Simulation summary

1. underdense amorphous InGaZnO4 of density 5.53 g/cm³, Ga atom (neighbours O at 1.83, 1.85 and 1.87 Å; H at 1.63 Å; nearest metal Ga at 3.10 Å; 1.63 Å from the defect) at an O vacancy holding one H (charge +1; as H on metal; the missing O was bonded to 1 Ga and 2 Zn; nearest metals Ga at 1.7 Å, Zn at 1.8 Å, Zn at 2.4 Å, Zn at 3.3 Å and Zn at 3.4 Å): r2SCAN ΔSCF (remark: not checked against measurements; a learned potential made the glass; without the cell's charged background, about 0.2 eV higher per unit of positive charge) core-level Ga 2p binding-energy shift (relative to its element's mean in the defect-free film) 0.44 eV
2. Ga2O3 in the amorphous state, Ga atom (neighbours O at 1.81, 1.86, 1.88 and 1.96 Å; nearest metal Ga at 3.17 Å; 2.65 Å from the defect) at interstitial H (charge +1; as a hydroxyl; nearest metals Ga at 2.3 Å, Ga at 2.6 Å, Ga at 2.7 Å, Ga at 2.8 Å and Ga at 2.9 Å): r2SCAN ΔSCF (remark: not checked against measurements; a learned potential made the glass; includes a lasting rearrangement of the glass; without the cell's charged background, about 0.2 eV higher per unit of positive charge) core-level Ga 2p binding-energy shift (relative to its element's mean in the defect-free film) 0.73 eV